Simulation summary

C11H13N5O6 (space group P-1) / r2SCAN+rVV10 / electron m* at 5° relative to the a axis 3.8 m₀ / effective mass of electrons (5° from the normal to the a–c plane) 9.6 m₀ / m$_e$* at 3° from the ab-plane normal 48 m₀
monoclinic Rb$_2$Pt(H$_2$O$_2$)(CN)$_4$ (space group C2/c) / r²SCAN / effective electron mass in the c direction 0.21 m₀ / effective electron mass in the b direction 11 m₀ / effective electron mass along a* 12 m₀